Calculations on Sn3MgSr [I-4m2] with revTPSS yield a formation enthalpy of -0.40 eV/atom.

Calculations on BiCo4In4Sb3 [P-43m] with DFT-HSE06 (remark: without LO-TO splitting) yield a maximum zone-center phonon frequency (no LO-TO splitting) of 197 cm-1.